First-principles data

compound	space group	method	unscreened Drude ħω_p [eV]	position of the lowest plasmon resonance [eV]	plasmonic figure of merit −ε′/ε″ at 633 nm	αs (opaque sample) [%]	luminous transmittance of a 10 nm thick film [%]	bandwidth of hyperbolic dispersion [eV]
IrRh3Nb12	Pmmm, no. 47	r2SCAN	3.82	10.69	0.15	33	11	0.00